* In2N4SnZn [Pm, #6]: r²SCAN lowest optical phonon at the zone centre (negative if imaginary) 83.37 cm⁻¹
* AlGa4P6Sc [P3m1, #156]: r²SCAN lowest optical phonon at the zone centre (negative if imaginary) 29.12 cm⁻¹, mean electronic relative permittivity 9.028, long-wavelength refractive index (mean over directions) 3.005, birefringence (extraordinary less ordinary index) 0.007
* AuNi2Sn2 [P3m1, #156], pressurized to 3 GPa: GGA-PBEsol lowest optical phonon at the zone centre (negative if imaginary) 70.82 cm⁻¹
* GeSi5 [Imm2], at 6 GPa: GGA-PBEsol lowest optical phonon at the zone centre (negative if imaginary) 102.2 cm⁻¹, mean lattice thermal conductivity at 300 K 51.12 W/(m K), mean lattice thermal conductivity at 300 K with a single isotope of each element 55.31 W/(m K)